DFT results

crystal & space group & theory & formation energy per atom [eV/atom] \\
\hline
TiW2TaSi4 & Pmm2 & PBE & -0.22 \\